First-principles data

Cu5Ag3 in I4/mmm by GGA-PBEsol (remark: doubtful: the cell and its end members may not have kept one structure) -> enthalpy of mixing ΔH_mix with respect to pure Fm3̄m silver and Fm3̄m copper 108.3 meV atom⁻¹